{"formula": "NiCoPd2Te6", "sg": "R3, rhombohedral", "xc": "r2SCAN", "Ni local moment [μ_B]": 0.65, "Co local moment [μ_B]": 1.09}
{"formula": "NaIn2NpBr6", "sg": "R3, rhombohedral", "xc": "r2SCAN+U", "Np local moment [μ_B]": 3.77}
{"formula": "Pa2NHTe2", "sg": "Ibam, orthorhombic", "xc": "r2SCAN", "Pa local moment [μ_B]": 0.69, "N local moment [μ_B]": -0.06, "H local moment [μ_B]": 0.04, "Te local moment [μ_B]": -0.05}
{"formula": "NiPu2O8", "sg": "C2/m, monoclinic", "xc": "r2SCAN", "Ni local moment [μ_B]": 1.53, "Pu local moment [μ_B]": 1.12}
{"formula": "Mg2Ni6N", "sg": "Fm-3m", "xc": "r2SCAN", "Ni local moment [μ_B]": 0.14, "N local moment [μ_B]": 0.05}
{"formula": "TiCrMnAl", "sg": "F-43m, cubic", "xc": "r2SCAN", "Ti local moment [μ_B]": -0.47, "Al local moment [μ_B]": -0.04}
{"formula": "Tl2Cr2USe6", "sg": "C2/m, monoclinic", "xc": "r2SCAN+rVV10", "Cr local moment [μ_B]": 2.97, "U local moment [μ_B]": 2.00}
{"formula": "Sr2CuCl6", "sg": "P21/c", "xc": "r2SCAN+U+rVV10", "Cu local moment [μ_B]": 0.60}
{"formula": "Na2VO(SO4)2", "sg": "P2_12_12_1, orthorhombic", "xc": "r2SCAN+U", "V local moment [μ_B]": 0.73}
{"formula": "CrAmOS2", "sg": "C2/m, monoclinic", "xc": "r2SCAN", "Am local moment [μ_B]": 5.43, "O local moment [μ_B]": -0.03}
{"formula": "Ag3MoI2Cl6", "sg": "C2/m, monoclinic", "xc": "r2SCAN+U+rVV10", "Mo local moment [μ_B]": 1.47, "I local moment [μ_B]": -0.13}
{"formula": "CuMn2O6", "sg": "P-31m, trigonal", "xc": "r2SCAN+U", "Cu local moment [μ_B]": -0.89, "Mn local moment [μ_B]": 2.52}
{"formula": "MnNi4Pt", "sg": "Cmmm, orthorhombic", "xc": "r2SCAN", "Mn local moment [μ_B]": 3.71, "Pt local moment [μ_B]": 0.32}
{"formula": "CsGdCoO3", "sg": "Cmcm", "xc": "r2SCAN+U", "Gd local moment [μ_B]": 6.85, "Co local moment [μ_B]": -2.40}
{"formula": "LiCaUF8", "sg": "I-4", "xc": "r2SCAN+U", "U local moment [μ_B]": 0.87}
{"formula": "Li2CrTiO4", "sg": "Pnma, orthorhombic", "xc": "r2SCAN+U", "Cr local moment [μ_B]": 2.37, "Ti local moment [μ_B]": -0.65}